With r²SCAN+rVV10, we obtain for C₃₀H₂₂N₂O₂S₄ (P1̄) a minimum carbon–hydrogen bond distance d_min of 1.08 angstrom, a minimum carbon–oxygen bond distance d_min of 1.21 angstrom, a first-neighbor distance r(C–C) of 1.37 angstrom, a minimum carbon–nitrogen bond distance d_min of 1.37 angstrom and a minimum carbon–sulfur bond distance d_min of 1.65 angstrom.
Calculations on Cu₂La₂O₅ (Ima2) with r2SCAN yield a minimum copper–oxygen bond distance d_min of 1.87 angstrom and a minimum lanthanum–oxygen bond distance d_min of 2.36 angstrom.
With r2SCAN, we obtain for L12 U₃Si a minimum uranium–silicon bond distance d_min of 3.00 angstrom and a first-neighbor distance r(U–U) of 3.00 angstrom.
Calculations on K2Na3H5 (C2/m) with r2SCAN yield a minimum sodium–hydrogen bond distance d_min of 2.27 angstrom and a minimum potassium–hydrogen bond distance d_min of 2.75 angstrom.
Calculations on NH₄InBr₃ (P1̄) with r²SCAN+rVV10 yield a minimum nitrogen–hydrogen bond distance d_min of 1.03 angstrom, a minimum hydrogen–bromine bond distance d_min of 2.40 angstrom and a minimum indium–bromine bond distance d_min of 2.67 angstrom.
Calculations on C₁₀H₁₇NO₆ (P2₁) with r²SCAN+rVV10 yield a minimum hydrogen–oxygen bond distance d_min of 0.98 angstrom, a minimum hydrogen–nitrogen bond distance d_min of 1.02 angstrom, a minimum carbon–hydrogen bond distance d_min of 1.09 angstrom and a minimum carbon–oxygen bond distance d_min of 1.24 angstrom.
Calculations on RhNi₂Sc₈ (C2/m) with r2SCAN yield a minimum scandium–nickel bond distance d_min of 2.49 angstrom and a minimum scandium–rhodium bond distance d_min of 2.74 angstrom.
Calculations on Y2Ga3Ge (Pmm2) with r2SCAN yield a first-neighbor distance r(Ga–Ga) of 2.38 angstrom, a minimum gallium–germanium bond distance d_min of 2.41 angstrom, a minimum yttrium–gallium bond distance d_min of 3.14 angstrom and a minimum yttrium–germanium bond distance d_min of 3.15 angstrom.
Calculations on Sn₂Ti₃Mn₃Li₄O₁₆ (Cm) with r²SCAN+U yield a minimum lithium–oxygen bond distance d_min of 1.80 angstrom, a minimum titanium–oxygen bond distance d_min of 1.92 angstrom, a minimum manganese–oxygen bond distance d_min of 1.93 angstrom and a minimum tin–oxygen bond distance d_min of 2.03 angstrom.
Calculations on ReThCsN₄ (P2₁/m) with r2SCAN yield a minimum rhenium–nitrogen bond distance d_min of 1.78 angstrom, a minimum thorium–nitrogen bond distance d_min of 2.39 angstrom and a minimum cesium–nitrogen bond distance d_min of 3.11 angstrom.
With r2SCAN, we obtain for GaAu₃Sr (P6₃/mmc) a minimum gold–gallium bond distance d_min of 2.64 angstrom and a minimum strontium–gold bond distance d_min of 3.32 angstrom.
Calculations on Zn₂Cd₂CsAs₃ (P4mm) with r²SCAN+rVV10 yield a minimum zinc–arsenic bond distance d_min of 2.52 angstrom, a minimum cadmium–arsenic bond distance d_min of 2.67 angstrom and a minimum cesium–arsenic bond distance d_min of 3.76 angstrom.